Calculated properties

We ran HSE06 ΔSCF on r2SCAN geometries on an In atom (neighbours O at 2.16, 2.16, 2.16, 2.18, 2.27 and 2.38 Å; nearest metal Ga at 2.97 Å; 2.6 Å from the defect) at interstitial H (charge +1; as a hydroxyl; nearest metals In at 2.6 Å, In at 2.7 Å, Zn at 2.7 Å, Zn at 2.8 Å and Zn at 3.0 Å) in amorphous In-Ga-Zn-O (In:Ga:Zn = 2:1:2) (remark: not checked against measurements; a learned potential made the glass; without the cell's charged background, about 0.2 eV higher per unit of positive charge) and found that its core-level In 3d binding-energy shift (relative to its element's mean in the defect-free film) is 0.25 eV.

We ran harmonic transition-state theory on rev-vdW-DF2 on the reaction NH2NH* → NH2N* + H* on Rh(111) (remark: this method missed its lab check on barriers) and found that its log10 of the forward rate constant in s⁻¹ (200 °C) is 1.9, its log10 of the forward rate constant in s⁻¹ (300 °C) is 3.9, its log10 of the forward rate constant in s⁻¹ (400 °C) is 5.4 and its log10 of the backward rate constant in s⁻¹ (300 °C, per site at unit coverages) is 1.2.

We ran r2SCAN+rVV10 on a free-standing (110) film of 7 cation layers cut from zinc blende (F-43m) GaN (pristine surface, indexed using lattice parameters 4.5, 4.5 and 4.5 Å) (remark: not checked against measurements; the k-mesh can miss a band edge) and found that its ionisation energy (mean of both faces) is 6.02 eV, its electron affinity (mean of both faces) is 4.10 eV and its theoretical band gap (counting any surface states) is 1.92 eV.

When PF3/NiAl(100) adlayer system with Al termination (1.0 nm² surface supercell) is calculated with rev-vdW-DF2, the work function (1.0 per nm²) is 4.59 eV, the mean Bader charge per adsorbate (1.0 per nm²) is -1.85 e, the work function (2.0 per nm²) is 4.87 eV, the mean Bader charge per adsorbate (2.0 per nm²) is -1.83 e, the work function (3.0 per nm²) is 5.16 eV and the mean Bader charge per adsorbate (3.0 per nm²) is -1.79 e.

When Bi solute at the Σ3 (112)[1-10] STGB in fcc Cu (replacing Cu at the most compressed boundary site, coverage of one solute atom per 0.63 nm²) is calculated with DFT (r2SCAN) (remark: this method missed its lab check), the segregation energy from a substitutional site in bulk Cu (negative if bound) is 0.25 eV.

When the reaction [C5H7O2]* + MoCp2H2 → H* + [C5H7O2]MoH(C5H5)2* (MoCp2H2 = bis(cyclopentadienyl)dihydridomolybdenum) at a full inhibitor layer of acetylacetone (enol) (bound by Hacac → C5H7O2* + ½ H2; 2.7 per nm²) on W (110), bare (1.48 nm² surface unit cell) is calculated with optB88-vdW//r2SCAN+rVV10 (remark: not checked against measurements; from a constrained structure, not a true saddle), the transition-state energy (relative to the separated reactants) is 4.88 eV and the activation barrier (from the adsorbed state) is 5.56 eV.

When cleavage of hydrogen from surface-bound TaHF4, with TaF4 and H both staying adsorbed, on Al3Ta(110) terminated by aluminum is calculated with rev-vdW-DF2 (remark: this method missed its lab check), the activation barrier from the adsorbed reactant is 0.30 eV.

When the NH3-promoted cleavage of the Si–F bond by H2O in aqueous Si(OSiH3)3–F (a model cluster for fluorinated SiO2) (3 added explicit waters, c(etchant) = 1 mol/L, along the associative path) is calculated with ωB97M-V/SMD//B3LYP-D4 (remark: this method missed its lab check), the Gibbs energy barrier at 25 °C (largest rise from the reactants or any minimum reached first) is 47.7 kJ/mol, the log10 of the Eyring rate per bond in s⁻¹ (25 °C, 1 mol/L of etchant) is 4.4 and the log10 of the second-order Eyring rate constant per bond in L mol⁻¹ s⁻¹ (25 °C, dilute limit) is 4.4.

When the gas-phase reaction SnCl → Sn + Cl is calculated with a collision-limit estimate on CCSD(T)//PBE0-D3(BJ) (remark: not checked against measurements; spin-orbit coupling is treated only roughly), the log10 of an upper bound on the high-pressure rate constant in s⁻¹ (200 °C) is -24.9, the log10 of an upper bound on the high-pressure rate constant in s⁻¹ (300 °C) is -18.1 and the log10 of an upper bound on the high-pressure rate constant in s⁻¹ (400 °C) is -13.3.

When a nearest-neighbor O(i)–Mg(Zn) pair in monoclinic InGaZnO4 (indium gallium zinc oxide) (P2/m, no. 10) (ordered-cation model, ground-state structure for each q) is calculated with DFT (r2SCAN) (remark: not checked against measurements), the relaxation volume (charge +1, Fermi level at the valence band top) is 10.3 Å³ and the relaxation volume (charge +1, Fermi level at the conduction band bottom) is 13.5 Å³.

When (2,4-dimethylpentadienyl)(ethylcyclopentadienyl)ruthenium adsorbed on amorphous HfO2 with 6.7 OH per nm² (associative (non-dissociative) adsorption at 0.84 nm⁻²) is calculated with r2SCAN+rVV10 (remark: one small patch, and a learned potential made the glass), the deformation energy of the surface is 0.10 eV, the deformation energy of the adsorbate is 0.04 eV, the interaction energy of the deformed adsorbate and surface is -1.56 eV and the nonlocal dispersion term of the adsorption energy is -0.83 eV.

We ran DFT (r2SCAN) on hydrogen interstitial defect in a-In-Zn-O, In/Zn = 1/2 (charge state q = -1, hydroxyl with r(O–In) = 2.22, 2.23 Å and r(H···O) = 2.38 Å to the next O) (remark: a learned potential made the glass; this method's wavenumbers just missed their lab check) and found that its harmonic O-H stretch wavenumber is 3716 cm-1, its O-H bond length is 0.968 Å and its Bader charge of H is 0.54 e.

When an O dangling bond (backed by two Al) with F in place of the O near the interface of amorphous Al2O3 on monolayer MoS2 (2.0 Å into the a-Al2O3 from interface 2) is calculated with HISS (remark: one site in one model; not checked against measurements), the passivation reaction energy (negative if exothermic) exchanging atoms with F2 molecules and O2 molecules (Fermi level at mid-gap of monolayer MoS2) is -3.07 eV.

When the reaction H2S(g) → SH* + H* (dissociative adsorption; SH goes to the Ga atom and H to the As atom) at a threefold atom at the trench's edge and the dimer atom that it bears (bare Ga and bare As) on adsorbate-free GaAs(001)-β2(2×4) (surface cell area 2.55 nm²) is calculated with transition-state theory on ωB97M-V//r2SCAN+rVV10 (remark: r2SCAN+rVV10 missed its lab check on barriers), the log10 of the rate of crossing the barrier in s⁻¹ (from the gas at 1 Torr, per free site, 400 °C) is 0.5, the log10 of the rate of crossing the barrier in s⁻¹ (from the gas at 1 Torr, per free site, 550 °C) is 0.9, the log10 of the rate of crossing the barrier in s⁻¹ (from the gas at 1 Torr, per free site, 700 °C) is 1.2, the log10 of the rate constant of crossing the barrier in s⁻¹ (from the adsorbed state, 400 °C) is 6.1, the log10 of the rate constant of crossing the barrier in s⁻¹ (from the adsorbed state, 550 °C) is 7.3 and the log10 of the rate constant of crossing the barrier in s⁻¹ (from the adsorbed state, 700 °C) is 8.2.

When gaseous PH(iPr) (name: hydrido(isopropyl)phosphorus) is calculated with ωB97X-D3(BJ), the P-H distance (center to ligand) is 1.424 Å, the P-C distance (center to ligand) is 1.851 Å and the C-P-H angle is 95 degrees.

We ran r2SCAN+rVV10 on Ni(i) in cubic AlSb (aluminium antimonide) (F-43m, no. 216) and found that its distance from the Ni atom to its nearest neighbour, Al (charge +1) is 2.54 Å and its distance from the Ni atom to its nearest neighbour, Al (charge -2) is 2.29 Å.

We ran r2SCAN molecular dynamics on the recoil ejection of GeH from the surface of dimerized Si0.5Ge0.5(100) (2×1) with one H adsorbed on every dimer atom (kick along the outward normal to the group GeH as a whole, which has 2 Ge-Ge and 1 Ge-Si bonds to the surface and whose Ge lies 1.45 Å below the highest atom, 1.22 nm² cell at 0 K, one trajectory after a recoil of 8.735 eV) and found that its force pulling the GeH back (at 118.23 fs) is 0.95 eV/Å, its force pulling the GeH back (at 149.83 fs) is 0.88 eV/Å and its force pulling the GeH back (at 194.9 fs) is 0.31 eV/Å.

We ran r2SCAN ΔSCF on r2SCAN+rVV10 geometries on a Hf atom (in Cl3Hf; bonded to 3 Cl, and to 3 N of the surface) of the adsorbed product of the step HfCl4 → HfCl3* + Cl* on pristine β-Si3N4(0001) (coverage 0.67 × 10¹⁴ cm⁻²) (remark: its lab check passed, but had no case like this; the surface is metastable, as it has a lower form; its calibration, in a metal, may not carry over; the product may have lower forms; less sure, as electrons probably drifted into a level that the hole pulls down; less sure for a transition metal in a compound) and found that its core-level Hf 4f7/2 binding energy (from the vacuum level of the adsorbate-free surface, calibrated to one measured line) is 22.86 eV.

We ran DFT (r2SCAN) on a nearest-neighbor H(i)–V(O) pair in α-quartz silicon(IV) oxide (ground-state structure at each charge state q) (remark: not checked against measurements) and found that its relaxation volume (charge -1, Fermi level at the valence band top) is -1.6 Å³, its relaxation volume (charge -1, Fermi level at the conduction band bottom) is -16.5 Å³, its slope of the formation energy with tensile biaxial strain in the (001) plane (charge -1, Fermi level at the valence band top) is -5 meV/%, its slope of the formation energy with tensile strain under uniaxial stress along [100] (charge -1, Fermi level at the valence band top, minimum over orientations) is -9 meV/% and its slope of the formation energy with tensile strain under uniaxial stress along [100] (charge -1, Fermi level at the valence band top, maximum over orientations) is 11 meV/%.

We ran ωB97M-V//ωB97X-D3(BJ) on the polar dissociation of an isolated ReOBr molecule to ReBr⁺ and O⁻ by electron impact (remark: not checked against measurements; includes a large, rough spin-orbit shift) and found that its thermochemical threshold energy at 0 K is 12.88 eV.

When the reaction SiH3-OH + HF + H3O⁺ (Si–O cleavage, aq) (associative mechanism, 3 additional explicit waters, preformed etchant complex at 1 mol/L) is calculated with LC-ωPBE-D3(BJ)/SMD//B3LYP-D4 (remark: this method missed its lab check), the Gibbs energy barrier at 25 °C (largest rise from the reactants or any minimum reached first) is 45.9 kJ/mol and the log10 of the Eyring rate per bond in s⁻¹ (25 °C, 1 mol/L of preassociated etchant) is 4.7.

We ran PBE0-D3(BJ)//ωB97X-D3(BJ) on the gas-phase dissociative ionization e⁻ + c-C4H2F6 → C4HF6 (SMILES FC1(F)[CH]C(F)(F)C1(F)F) + H⁺ + 2 e⁻ (parent molecule: 1,1,2,2,3,3-hexafluorocyclobutane) and found that its thermochemical threshold energy at 0 K is 17.89 eV.

We ran scalar-relativistic PBE0 on a two-atom system of uncharged Br and Ir in free space (lowest-energy state found, with respect to the isolated atoms) (remark: not checked against measurements) and found that its interaction energy (0.8 Å apart) is 562.3 eV, its interaction energy (0.9 Å apart) is 346.6 eV and its interaction energy (1 Å apart) is 215.8 eV.

We ran optB88-vdW//rev-vdW-DF2 on the surface dissociation step SiF2CH3* + * → SiFCH3* + F* on Co/Si-terminated CoSi(100) (remark: the same calculation in rev-vdW-DF2 missed its lab check; no saddle was found on the path; the top lies below the separated reactants or products) and found that its energy of the proposed path's top above the adsorbed reactant is 0.38 eV.